Simulation summary

Ga1 Sb1 Te2 (space group R-3m, #166) was studied in r²SCAN+rVV10, where its minimum gallium–tellurium bond distance d$_{min}$ equals 3.04 Å and its minimum antimony–tellurium bond distance d$_{min}$ equals 3.10 Å. Ti3NiRh2Ga3 (space group P-62m) was studied in r2SCAN, where its bare intraband plasma frequency ħω_p equals 1.50 eV, its smallest principal value of unscreened ħω_p equals 0.81 eV, its first (lowest) plasmon energy equals 14.06 eV, its solar-weighted absorptance of an optically thick sample equals 42 %, its visible transmittance T$_{vis}$ at a film thickness of 10 nm equals 17 % and its width of the photon-energy range with hyperbolic dispersion equals 0.00 eV. Within r2SCAN, Ag2P2O7 (space group C2/m) is found to have a mean Ag Bader volume of 16.4 Å^3, a mean P Bader volume of 2.8 Å^3 and a mean O Bader volume of 14.4 Å^3. Within r2SCAN, Ba2 F8 Np1 (space group C2/m, #12) is found to have an average volume per atom of 15.6 Å³/atom.